Calculated properties

NiPRh (space group P-62m); r2SCAN; Ni 3d orbital occupancy per atom: 8.8; centre of gravity of the occupied Ni 3d states with respect to the Fermi energy: -2.45 eV; Rh 4d orbital occupancy per atom: 8.3; centre of gravity of the occupied Rh 4d states with respect to the Fermi energy: -2.96 eV; P 3p orbital occupancy per atom: 3.6; centre of gravity of the occupied P 3p states with respect to the Fermi energy: -5.84 eV
HfInTi4 (space group Cmmm); r2SCAN; In 5p orbital occupancy per atom: 2.7; centre of gravity of the occupied In 5p states with respect to the Fermi energy: -2.58 eV
NdTaO4 (space group P2/c); r2SCAN; Nd 5d orbital occupancy per atom: 1.1; DOS-weighted average of E − E_VBM over occupied Nd 5d states: -2.69 eV; Ta 5d orbital occupancy per atom: 2.3; DOS-weighted average of E − E_VBM over occupied Ta 5d states: -3.36 eV; O 2p orbital occupancy per atom: 4.9; DOS-weighted average of E − E_VBM over occupied O 2p states: -2.04 eV
Ir2OSc6 (space group P2_1/c); r2SCAN; Sc 3d orbital occupancy per atom: 1.8; centre of gravity of the occupied Sc 3d states with respect to the Fermi energy: -2.06 eV; Ir 5d orbital occupancy per atom: 8.1; centre of gravity of the occupied Ir 5d states with respect to the Fermi energy: -3.03 eV; O 2p orbital occupancy per atom: 5.0; centre of gravity of the occupied O 2p states with respect to the Fermi energy: -6.57 eV
Cu3S4Sn (space group P-43m); r2SCAN; Cu 3d orbital occupancy per atom: 9.6; centre of gravity of the occupied Cu 3d states with respect to the Fermi energy: -2.12 eV; Sn 5s orbital occupancy per atom: 1.2; centre of gravity of the occupied Sn 5s states with respect to the Fermi energy: -8.74 eV; Sn 5p orbital occupancy per atom: 2.0; S 3p orbital occupancy per atom: 4.8
C10H16CdN2O4S4 (space group P-1); r2SCAN+rVV10; C 2p orbital occupancy per atom: 2.9; DOS-weighted average of E − E_VBM over occupied C 2p states: -4.50 eV; O 2p orbital occupancy per atom: 4.8; DOS-weighted average of E − E_VBM over occupied O 2p states: -3.54 eV; S 3p orbital occupancy per atom: 3.0; DOS-weighted average of E − E_VBM over occupied S 3p states: -3.05 eV
Ag4F7Sc (space group C2/m); r2SCAN; Ag 4d orbital occupancy per atom: 9.9; DOS-weighted average of E − E_VBM over occupied Ag 4d states: -1.34 eV; Sc 3d orbital occupancy per atom: 1.0; DOS-weighted average of E − E_VBM over occupied Sc 3d states: -5.05 eV; F 2p orbital occupancy per atom: 5.7; DOS-weighted average of E − E_VBM over occupied F 2p states: -4.09 eV
Ag3F3MoO3 (space group R3); r2SCAN; F 2p orbital occupancy per atom: 5.7; DOS-weighted average of E − E_VBM over occupied F 2p states: -4.21 eV
Ba3CdIrO6 (space group R-3c); r2SCAN; O 2p orbital occupancy per atom: 5.1; DOS-weighted average of E − E_VBM over occupied O 2p states: -3.38 eV
Bi2CaEuRb2 (space group P-4m2); r2SCAN+rVV10; Rb 4p orbital occupancy per atom: 6.0; DOS-weighted average of E − E_VBM over occupied Rb 4p states: -12.91 eV; Eu 5d orbital occupancy per atom: 1.5; Eu 4f orbital occupancy per atom: 7.0; DOS-weighted average of E − E_VBM over occupied Eu 4f states: -0.02 eV; Bi 6s orbital occupancy per atom: 1.7
Pt2GaGe (space group P21/m); r2SCAN; Ge 4s orbital occupancy per atom: 1.5; centre of gravity of the occupied Ge 4s states with respect to the Fermi energy: -9.22 eV; Ge 4p orbital occupancy per atom: 2.6; centre of gravity of the occupied Ge 4p states with respect to the Fermi energy: -4.43 eV
BiCrWO6 (space group P42nm); r2SCAN+U; Bi 6s orbital occupancy per atom: 1.8; DOS-weighted average of E − E_VBM over occupied Bi 6s states: -7.98 eV; Bi 6p orbital occupancy per atom: 1.2; DOS-weighted average of E − E_VBM over occupied Bi 6p states: -4.80 eV; Cr 3d orbital occupancy per atom: 4.0; DOS-weighted average of E − E_VBM over occupied Cr 3d states: -2.57 eV
F5OTi2 (space group P3_221); r2SCAN+U; Ti 3d orbital occupancy per atom: 1.9; DOS-weighted average of E − E_VBM over occupied Ti 3d states: -5.21 eV; O 2p orbital occupancy per atom: 4.7; DOS-weighted average of E − E_VBM over occupied O 2p states: -4.57 eV; F 2p orbital occupancy per atom: 5.6; DOS-weighted average of E − E_VBM over occupied F 2p states: -6.46 eV
MoNi5Ti6 (space group Immm); r2SCAN; Ti 3d orbital occupancy per atom: 2.9; centre of gravity of the occupied Ti 3d states with respect to the Fermi energy: -2.24 eV; Mo 4d orbital occupancy per atom: 5.7; centre of gravity of the occupied Mo 4d states with respect to the Fermi energy: -2.15 eV; Ni 3d orbital occupancy per atom: 8.8; centre of gravity of the occupied Ni 3d states with respect to the Fermi energy: -2.59 eV
CoHf4Pd (space group P4/mcc); r2SCAN; Hf 5d orbital occupancy per atom: 3.0; centre of gravity of the occupied Hf 5d states with respect to the Fermi energy: -1.81 eV; Co 3d orbital occupancy per atom: 7.9; centre of gravity of the occupied Co 3d states with respect to the Fermi energy: -2.20 eV; Pd 4d orbital occupancy per atom: 9.2; centre of gravity of the occupied Pd 4d states with respect to the Fermi energy: -4.11 eV
Au3Ca2CuGe4 (space group P-4m2); r2SCAN; Cu 3d orbital occupancy per atom: 9.7; centre of gravity of the occupied Cu 3d states with respect to the Fermi energy: -3.03 eV; Au 5d orbital occupancy per atom: 9.6; centre of gravity of the occupied Au 5d states with respect to the Fermi energy: -5.35 eV; Ge 4s orbital occupancy per atom: 1.6; centre of gravity of the occupied Ge 4s states with respect to the Fermi energy: -8.57 eV
CoTb6Te2 (space group Pmc2_1); r2SCAN+rVV10; Te 5p orbital occupancy per atom: 4.3; centre of gravity of the occupied Te 5p states with respect to the Fermi energy: -4.36 eV
CrGa2O8Sb (space group Cmmm); r2SCAN+U; Ga 4s orbital occupancy per atom: 0.5; DOS-weighted average of E − E_VBM over occupied Ga 4s states: -6.33 eV; Ga 4p orbital occupancy per atom: 0.7; DOS-weighted average of E − E_VBM over occupied Ga 4p states: -4.26 eV; Cr 3d orbital occupancy per atom: 3.9; DOS-weighted average of E − E_VBM over occupied Cr 3d states: -3.71 eV
AsSc2Y (space group Cmcm); r2SCAN; Y 4d orbital occupancy per atom: 2.2; centre of gravity of the occupied Y 4d states with respect to the Fermi energy: -1.52 eV; Sc 3d orbital occupancy per atom: 1.8; centre of gravity of the occupied Sc 3d states with respect to the Fermi energy: -1.43 eV; As 4s orbital occupancy per atom: 1.5; centre of gravity of the occupied As 4s states with respect to the Fermi energy: -11.61 eV
VNi2Pd6 (space group C2/m); r2SCAN; V 3d orbital occupancy per atom: 3.7; centre of gravity of the occupied V 3d states with respect to the Fermi energy: -2.32 eV; Ni 3d orbital occupancy per atom: 8.8; centre of gravity of the occupied Ni 3d states with respect to the Fermi energy: -1.80 eV; Pd 4d orbital occupancy per atom: 9.3; centre of gravity of the occupied Pd 4d states with respect to the Fermi energy: -3.12 eV
C22H32N8O10PtS4 (space group P-1); r2SCAN+rVV10; C 2p orbital occupancy per atom: 2.5; DOS-weighted average of E − E_VBM over occupied C 2p states: -6.22 eV; O 2p orbital occupancy per atom: 4.8; DOS-weighted average of E − E_VBM over occupied O 2p states: -4.48 eV; S 3p orbital occupancy per atom: 4.3; DOS-weighted average of E − E_VBM over occupied S 3p states: -3.07 eV
Cd3Ge2PdY3 (space group P-62m); r2SCAN; Y 4d orbital occupancy per atom: 2.2; centre of gravity of the occupied Y 4d states with respect to the Fermi energy: -2.25 eV; Pd 4d orbital occupancy per atom: 9.4; centre of gravity of the occupied Pd 4d states with respect to the Fermi energy: -3.10 eV; Cd 4d orbital occupancy per atom: 9.9; centre of gravity of the occupied Cd 4d states with respect to the Fermi energy: -9.15 eV
IrLaTi (space group P4/nmm); r2SCAN; La 5d orbital occupancy per atom: 2.4; centre of gravity of the occupied La 5d states with respect to the Fermi energy: -1.85 eV; La 4f orbital occupancy per atom: 0.2; centre of gravity of the occupied La 4f states with respect to the Fermi energy: -1.86 eV; Ti 3d orbital occupancy per atom: 2.8; centre of gravity of the occupied Ti 3d states with respect to the Fermi energy: -2.10 eV
MoRh9Ti2 (space group P4/mmm); r2SCAN; Ti 3d orbital occupancy per atom: 2.7; centre of gravity of the occupied Ti 3d states with respect to the Fermi energy: -2.43 eV; Mo 4d orbital occupancy per atom: 5.0; centre of gravity of the occupied Mo 4d states with respect to the Fermi energy: -3.37 eV; Rh 4d orbital occupancy per atom: 8.2; centre of gravity of the occupied Rh 4d states with respect to the Fermi energy: -3.00 eV